Q: What does r²SCAN+rVV10 give for a single Zn adatom on Cu(111)?
A: The distance to the nearest Cu atom (at its lowest site) is 2.41 Å, the height above the clean surface's outermost atom (at its lowest site) is 1.89 Å, the Bader charge (at its lowest site) is 0.20 e, the magnitude of its Hirshfeld spin moment (at its lowest site) is 0.00 μB and the energy in the hcp hollow less that in the fcc hollow is 0.011 eV.